Simulation summary

We ran r2SCAN meta-GGA on an O atom (bonded to 2 In and 2 Zn; 3.49 Å from the defect) at interstitial H (charge -1; as a hydroxyl; nearest metals Zn at 2.4 Å, Ga at 2.6 Å, In at 2.6 Å, In at 2.9 Å and Zn at 3.2 Å) in non-crystalline InGaZnO4 (remark: not checked against measurements; a learned potential made the glass; it may ionize in a larger cell; metals trap two of the electrons, and in HSE06 such forms are almost never as stable as charge +1; includes a lasting rearrangement of the glass; without the cell's charged background, about 0.2 eV higher per unit of positive charge; with the core hole its sign may differ) and found that its ΔEB(O 1s, initial state) with respect to the pristine-film O average is 0.40 eV and its O 1s BE shift (initial state only, same atom, defective minus pristine) is 0.33 eV.